First-principles data

CoPtPdNi5 in P4/mmm, +1% uniaxial strain along [110]
functional: SevenNet-l3i5 (machine-learned potential)
E_strain: 0.550 meV atom⁻¹
axial stress under uniaxial loading (tensile positive): 1.433 GPa

RbLi₂BrCl₂ in Immm, #71, +1.6% uniaxial strain along [010], other dimensions held
functional: r²SCAN
E_strain: 0.677 meV atom⁻¹
axial stress under uniaxial loading (tensile positive): 0.535 GPa

CsCoCl3 in P63/mmc, +1.5% biaxial strain in the (0001) plane
functional: r²SCAN
remark: doubtful
E_strain: 73.99 meV atom⁻¹

Hf₂NiCu₃AlGa in P3m1, #156, +1.5% biaxial strain in the (0001) plane
functional: PET-OMat-S (machine-learned potential)
E_strain: 5.346 meV atom⁻¹
mean in-plane stress (negative in compression): 3.769 GPa

ordered Cd₀.₅Hg₀.₂₅Zn₀.₂₅Te in Cm, #8, +1.5% shear strain between [001] and [010]
functional: PET-MAD-S 1.6 (machine-learned potential)
E_strain: 0.310 meV atom⁻¹
shear stress: 0.223 GPa

silicon in C2/m, #12, +3.6% biaxial strain in the (010) plane
functional: Stillinger-Weber (force field)
E_strain: 26.96 meV atom⁻¹
mean in-plane stress (negative in compression): 5.477 GPa

C₇H₈N₄S in P2₁, #4, -1% biaxial strain in the (001) plane
functional: r2SCAN+D3(BJ)
E_strain: 0.167 meV atom⁻¹
mean in-plane stress (negative in compression): -0.280 GPa

IrWO₄ in I4₁md, #109, +1.6% uniaxial strain along [100], other dimensions held
functional: CHGNet 0.3.0 (machine-learned potential)
E_strain: 0.418 meV atom⁻¹
axial stress under uniaxial loading (tensile positive): 2.890 GPa

Ni₂Cu₃ in Immm, #71, +2% biaxial strain in the (100) plane
functional: MACE-MPA-0 (machine-learned potential)
E_strain: 8.023 meV atom⁻¹
mean in-plane stress (negative in compression): 5.449 GPa

V4Pd5Pt3 in C2, +4.5% biaxial strain in the (001) plane, other dimensions held
functional: r²SCAN
remark: doubtful
E_strain: 77.99 meV atom⁻¹

ordered In₀.₈Ga₀.₂N in I4/m, #87, +1.6% uniaxial strain along [100]
functional: r²SCAN
E_strain: 2.043 meV atom⁻¹
axial stress under uniaxial loading (tensile positive): 3.501 GPa

La9Co2NiBi3 in P-3m1, +1.2% uniaxial strain along [1-100]
functional: r²SCAN
E_strain: -1.722 meV atom⁻¹
axial stress under uniaxial loading (tensile positive): -0.320 GPa

LaAlS₃ in R3̄c, #167, +3% uniaxial strain along [1-100]
functional: GGA-PBEsol
E_strain: 4.460 meV atom⁻¹
axial stress under uniaxial loading (tensile positive): 2.414 GPa

Sn7Ge7Si2 in P3m1, -1% biaxial strain in the (10-10) plane
functional: r²SCAN
E_strain: 2.368 meV atom⁻¹
mean in-plane stress (negative in compression): -1.320 GPa

Cs₂AuBi in Cmcm, #63, +3% biaxial strain in the (001) plane, other dimensions held
functional: r²SCAN
E_strain: 7.158 meV atom⁻¹
mean in-plane stress (negative in compression): 0.822 GPa

TaNiGa in P6̄2m, #189, -2% biaxial strain in the (0001) plane
functional: PET-OMat-S (machine-learned potential)
E_strain: 7.259 meV atom⁻¹
mean in-plane stress (negative in compression): -4.126 GPa

VMn3Se6 in R-3, -1.6% biaxial strain in the (0001) plane
functional: SevenNet-0 (machine-learned potential)
E_strain: 2.594 meV atom⁻¹
mean in-plane stress (negative in compression): -1.216 GPa

SrMnSb₂ in P4/nmm, #129, +0.75% biaxial strain in the (001) plane
functional: PET-OMat-S (machine-learned potential)
E_strain: 0.652 meV atom⁻¹
mean in-plane stress (negative in compression): 0.501 GPa

Sr2Au3Ag4 in Fmmm, -0.75% uniaxial strain along [001]
functional: MACE-MPA-0 (machine-learned potential)
E_strain: 0.291 meV atom⁻¹
axial stress under uniaxial loading (tensile positive): -0.556 GPa

hexaindium heptasulfide in P2₁/m, #11, +1.6% uniaxial strain along [010]
functional: r²SCAN
E_strain: 1.346 meV atom⁻¹
axial stress under uniaxial loading (tensile positive): 1.173 GPa

K₃In₂Br₅ in I4/mmm, #139, -2.4% biaxial strain in the (100) plane
functional: PET-OMat-S (machine-learned potential)
E_strain: 3.720 meV atom⁻¹
mean in-plane stress (negative in compression): -0.681 GPa

Nb₂Ru₃Sn₂ in R3m, #160, +2.25% shear strain between [1-100] and [11-20]
functional: GGA-PBEsol
E_strain: 2.341 meV atom⁻¹
shear stress: 1.963 GPa

orthorhombic tridymite (SiO2) in C2221, +1.8% shear strain between [001] and [100]
functional: PBEsol+D3
E_strain: 0.348 meV atom⁻¹
shear stress: 0.458 GPa

platinum monosulfide in P4₂/m, #84, +1.5% shear strain between [100] and [001]
functional: PET-OMat-S (machine-learned potential)
E_strain: 0.598 meV atom⁻¹
shear stress: 0.734 GPa